DFT results

formula; system; functional; remark; ΔΔE_TS (covered − clean, each vs. gas phase) [eV]
Langmuir–Hinshelwood step Ru(CH₂CHCHCH₂)(CO)₃* + O* → Ru(CH₂CHCHCH)(CO)₃* + OH* on the (0001) surface of Ru precovered with 10.1 O per nm²; 1.59 nm² cell; r²SCAN+rVV10//rev-vdW-DF2; "the same calculation in rev-vdW-DF2 missed its lab check on clean surfaces' barriers; the clean surface's cell may differ in width; it binds differently on the clean surface"; 2.71
reaction MoH2(EtCp)2* + O* → MoH2(cyclo[C(CH2CH2)CHCHCHCH])(EtCp)* + OH* on Mo(110) precovered with 9.1 O per nm²; 1.75 nm² cell; r²SCAN+rVV10//rev-vdW-DF2; "the same calculation in rev-vdW-DF2 missed its lab check on clean surfaces' barriers; the clean surface's cell may differ in width"; 1.93